{"compound": "Cu7MnCr8O32", "space_group": "P-1", "method": "Slack's formula on r2SCAN+U's elastic constants", "κL (Slack, 300 K) [W/(m·K)]": 1.5}
{"compound": "TlMgF3", "space_group": "P63/mmc", "method": "HSE", "theoretical smallest direct gap [eV]": 5.85}
{"compound": "Cs10AsNS8Cl4", "space_group": "Imm2", "method": "HSEsol", "average volume per atom [Å³/atom]": 37.8}
{"compound": "orthorhombic MnNi3Ga", "space_group": "Cmmm, orthorhombic", "method": "r²SCAN", "elastic shear modulus [GPa]": 82, "modulus of elasticity in tension [GPa]": 212}